Formula; Space group; System; Method; E_vac − E_CBM [eV]
BaSe2 (barium selenide); C2/c; (010)-oriented surface, 9.6-Å-thick slab; LDA; 3.48